Crystal & Symmetry & Case & experiment & Method & Remark & Result \\
\hline
Nb3S4 & P63/m & neutral Nb vacancy, 28-atom cell & - & DFT (r2SCAN) & - & D(E) averaged from about 0.4 eV below to about 0.4 eV above E$_F$ 0.418 states/eV per atom \\
SO$_6$I$_2$ & C2/c & - & - & PBE+D3(BJ) & - & unit cell dimension a 15.29 angstrom; unit cell dimension b 4.711 angstrom; unit-cell parameter c 9.910 angstrom; D$_{calc}$ 4.274 g cm⁻³; average nearest-neighbour interatomic distance 1.716 angstrom; interaxial angle β in the conventional cell 123.7 ° \\
In$_3$AsSb$_2$ & P$\bar{3}$m1 & neutral interstitial H atom, supercell size: 24 atoms & - & DFT-PBEsol & - & D(E) averaged from about 0.4 eV below to about 0.4 eV above E$_F$ 0.420 states/eV per atom \\
RuGeS(100) surface & Pmn2$_1$ & 7.4 Å thin film & - & DFT (r2SCAN) & doubtful: it includes the strain energy of another functional's geometry & γ$_{surf}$ 1.45 J m-2 \\
Cd$_2$SnO$_4$ (cadmium stannate) & - & (010) film, ≈10 Å thick, Cd → Mg substitution at the outermost Cd sites & - & hybrid DFT (HSE06) & - & calculated direct band gap 2.834 eV \\
InGa$_4$N$_5$ & R3m & - & - & DFT-PBE & - & unit cell dimension a 3.284 angstrom; unit-cell parameter c 40.47 angstrom \\
LaY$_3$P$_4$(100) surface & I4/mmm & 14.4 Å thin film & - & MACE-MPA-0 (machine-learned potential) & - & γ$_{surf}$ 0.73 J m-2 \\
Cu$_2$GaAlO$_4$(001) surface & Pnnm & 5.8 Å thin film & - & DFT-PBEsol & - & average nearest-neighbour interatomic distance 1.829 angstrom; geometric slab thickness excluding atomic radii 4.529 angstrom; separation of the closest pair of atoms 1.765 angstrom \\
Ag2CuSn & P21/m & - & - & DFT-PBEsol & - & D(E) averaged from about 0.2 eV below to about 0.2 eV above E$_F$ 0.249 states/eV per atom \\
V2CoNiSi8 & C2/m & - & - & AM05 & doubtful: it includes the strain energy of another functional's geometry & formation enthalpy -0.34 eV atom⁻¹ \\
YAlGe(100) surface & Cmcm & 6.1 Å thin film & - & PET-OMAD-S (machine-learned potential) & - & γ$_{surf}$ 1.28 J m-2 \\
ScGaN$_2$(11$\bar{2}$0) surface & P3m1 & 5.0 Å thin film & - & DFT-PBEsol & - & ionization potential 4.48 eV \\
Sn$_3$ZnO$_4$ & Pmm2 & - & - & MACE-MPA-0+D3(BJ) (machine-learned potential) & - & isotropic shear modulus μ (Hill approximation) 16.89 GPa; modulus of elasticity (Hill average) 44.64 GPa; ν (Hill average) 0.322 \\
W$_2$Mo$_3$S$_3$Se$_7$ & Cm & sheet, 1 ML & - & DFT (r2SCAN) & doubtful & ionization potential 5.67 eV \\
HP3-silicon disulfide & - & S-site As, 6.25% As doping & - & DFT-PBE & - & total spin moment per cell 0.999 Bohr magnetons; largest atomic spin magnetic moment 0.362 Bohr magnetons \\
CsPbBr$_3$ (cesium lead bromide) & Pnma & (010) surface, 4.5 Å thin film & - & revPBE & doubtful: it includes the strain energy of another functional's geometry & γ$_{surf}$ -0.01 J m-2 \\
In$_2$AlAs$_3$(100) surface & I$\bar{4}$m2 & 10.5 Å thin film & - & DFT-PBEsol & - & EA 4.28 eV \\
η2-AlCu(100) surface & - & 15.9 Å thin film & - & DFT (r2SCAN) & - & E$_{vac}$ − E$_F$ 4.02 eV \\
Co4Pd3 & C2/m & (100) surface, 15.6 Å film & - & MEAM (force field) & - & γ$_{surf}$ 2.20 J m-2 \\
HgZn5Se6 & Pm & - & - & WC & doubtful: it includes the strain energy of another functional's geometry & formation enthalpy -0.58 eV atom⁻¹ \\
HfTiO$_4$ (hafnium titanate) & C2/m & - & HfTiO4 (orthorhombic, Pbcn): optical gap 3.42 eV (film, annealed, indirect allowed transition, XPS Hf:Ti 0.38:0.62, optical absorption) & DFT-PBE & - & calculated bandgap energy 2.81 eV \\
Ti$_3$CN$_2$(001) surface & I4/mmm & 6.4 Å thin film & - & WC & - & D(E) averaged from about 0.2 eV below to about 0.2 eV above E$_F$ 0.330 states/eV per atom \\
Li$_4$CdP$_2$ & R$\bar{3}$m & - & - & DFT-PBE & - & hole effective mass m$_h$* harmonically averaged over directions 0.644 m0; isotropic shear modulus μ (Hill approximation) 17.13 GPa; modulus of elasticity (Hill average) 43.93 GPa; single-crystal elastic constant C11 71.98 GPa; single-crystal elastic constant C12 11.03 GPa \\
Ge$_5$SiN$_8$ & Pm & neutral Ge monovacancy (site 1 of 5), supercell size: 28 atoms, reference: pure elements & - & DFT (r2SCAN) & doubtful: it includes the strain energy of another functional's geometry & defect formation enthalpy ΔH$_f$ 9.30 eV \\